DFT results

We ran vdW-DF-C09 on orthorhombic LaY4Bi4Sb (Immm) (remark: doubtful: it includes the strain energy of another functional's geometry) and found that its ΔH_mix relative to La5Bi4Sb (Immm) and Y5Bi4Sb (Immm) is 10.14 meV atom⁻¹.